Mn5FePt2Ni8 in P-1, -3% biaxial strain in the (001) plane by HSEsol => electronic DOS in a window of about ±0.4 eV centered on the Fermi energy 0.332 states/eV per atom, spin polarisation in the vicinity of the Fermi level -36.49 %, maximum site-projected spin moment 3.857 μ_B
monoclinic Cd6 S2 Se1 Te3 in Cm, (001)-plane biaxial strain: +2% by GGA-PBEsol => theoretical energy band gap 0.3 eV
orthorhombic zinc diphosphide in Pna21 by PET-MAD-S 1.6 (machine-learned potential) => lowest optical-branch frequency at the BZ center (negative for an imaginary mode) 84.15 cm⁻¹
AlN in Fm-3m, +0.75% uniaxial strain along [001] by r²SCAN => orientationally averaged effective hole mass (harmonic average) 0.656 mₑ, E_strain 0.512 meV atom⁻¹, uniaxial stress (+ tensile, − compressive) 2.710 GPa
tetragonal silicon(IV) sulfide, shear strain of +1.2% between the [110] and [001] directions by PET-MAD-S 1.6 (machine-learned potential) => E_strain 0.367 meV atom⁻¹, shear stress 0.432 GPa
tetragonal Cu1 Mn7 N2 in P4/mmm by LAK => magnetic moment per atom 2.5 μ_B/atom
Sr3CuPtO6 in C2/c by HSE => theoretical energy band gap 3.0 eV
monoclinic Co1 Fe3 Mn2 in C2/m by GGA-PBEsol (remark: doubtful; without LO-TO splitting) => maximum zone-center phonon frequency (no LO-TO splitting) 276 cm⁻¹
tetragonal In1 Mn1 Pt6 in P4/mmm, shear strain of +5.4% between the [110] and [001] directions by r²SCAN => theoretical energy band gap 0.0 eV
cubic perovskite potassium trifluoronickelate, (001) in-plane biaxial strain of +1.5%, no out-of-plane cell relaxation by TPSS => maximum site-projected spin moment 1.618 μ_B; vs experiment: unstrained KNiF3 (perovskite, Pm-3m): ordered moment 2.2 μB (for Ni)
trigonal C1 Hf2 N4 in P-3m1, (0001) in-plane biaxial strain of +3%, no out-of-plane cell relaxation by GLLB-SC => theoretical energy band gap 4.1 eV
orthorhombic Mg2 S3 Se1 Zn2 in Cmm2 by HSE => theoretical min. direct gap 3.432 eV
trigonal Cd6 S7 Se1 Zn2 in P3m1 by LDA (remark: doubtful: it includes the strain energy of another functional's geometry) => ΔEf -0.7 eV/atom
ilmenite-type lithium metaniobate, +2.25% [1-100] uniaxial strain, lateral dimensions fixed by GW (G₀W₀@HSE06) => theoretical energy band gap 6.3 eV; vs experiment: unstrained LiNbO3 (R3c): band gap 4.0 eV (approximate value)
tetragonal ordered Cd0.25Zn0.75Se in I-42m by GGA-PBEsol => Voigt–Reuss–Hill shear modulus 24.46 GPa, E_VRH 64.84 GPa, elastic stiffness constant C11 82.29 GPa, elastic stiffness constant C12 52.10 GPa, elastic stiffness constant C13 51.90 GPa
trigonal C6 Si3 Ti2 V1 in P3m1 by LDA => electronic DOS in a window of about ±0.4 eV centered on the Fermi energy 0.311 states/eV per atom